DFT results

According to PET-OMat-S (machine-learned potential), a neutral Zr-on-Sn antisite in ZrSnSe4 in Imma (24-atom cell, from the pure elements) has a formation energy E_f of -3.08 eV.

At the PBEsol level, the (0001) surface of GaAlO3 in R-3 (4.4 Å film) shows a valence band maximum below the vacuum level of 5.94 eV.